monoclinic TaV3CN in Cm, monoclinic
functional: PET-OMat-S (machine-learned potential)
remark: without LO-TO splitting
highest Γ-point phonon frequency: 705 1/cm

cubic MgSiF6 in Fm-3m, cubic
functional: SevenNet-0 (machine-learned potential)
remark: without LO-TO splitting
highest Γ-point phonon frequency: 714 1/cm